GGA-PBEsol predicts that Mg₂YB₆ [P2/m] has a lattice constant a of 3.151 Å, a lattice constant b of 3.653 Å and a lattice constant c of 8.239 Å.